ordered In<sub>0.5</sub>Ga<sub>0.5</sub>N in Pna2<sub>1</sub> | MACE-MPA-0 (machine-learned potential) | formation enthalpy -0.24 eV per atom